We ran r2SCAN on Sc6Rh2O (P21/c) and found that its scandium 3d occupation number per atom is 1.8, its DOS-weighted average of E − EF over occupied Sc 3d states is -1.71 eV, its rhodium 4d occupation number per atom is 8.4, its DOS-weighted average of E − EF over occupied Rh 4d states is -2.82 eV, its oxygen 2p occupation number per atom is 5.0 and its DOS-weighted average of E − EF over occupied O 2p states is -6.61 eV.
When Cl6KPuSc (P-31c) is calculated with r²SCAN+U, the potassium 3p occupation number per atom is 5.9, the barycentre of the filled part of the K 3p band referenced to the valence band edge Ev is -15.39 eV, the scandium 3d occupation number per atom is 1.4, the barycentre of the filled part of the Sc 3d band referenced to the valence band edge Ev is -5.48 eV, the plutonium 6d occupation number per atom is 1.0 and the barycentre of the filled part of the Pu 6d band referenced to the valence band edge Ev is -5.82 eV.
We ran r2SCAN on Ir4MnRu (Pmmm) and found that its manganese 3d occupation number per atom is 5.6, its DOS-weighted average of E − EF over occupied Mn 3d states is -3.05 eV, its ruthenium 4d occupation number per atom is 7.2, its DOS-weighted average of E − EF over occupied Ru 4d states is -3.27 eV, its iridium 5d occupation number per atom is 7.9 and its DOS-weighted average of E − EF over occupied Ir 5d states is -3.81 eV.
We ran r2SCAN on Rh9SnTi2 (P4/mmm) and found that its titanium 3d occupation number per atom is 2.7, its DOS-weighted average of E − EF over occupied Ti 3d states is -2.39 eV, its rhodium 4d occupation number per atom is 8.3, its DOS-weighted average of E − EF over occupied Rh 4d states is -2.74 eV, its tin 5s occupation number per atom is 1.4 and its DOS-weighted average of E − EF over occupied Sn 5s states is -8.03 eV.